DFT results

| Formula | Space group | Case | Functional | Mean V–neighbor distance (6 nearest neighbors) [Å] |
|---|---|---|---|---|
| orthorhombic WV2Re2Al | Imm2 | superlattice with a 1 + 1 repeat | r²SCAN | 2.485 |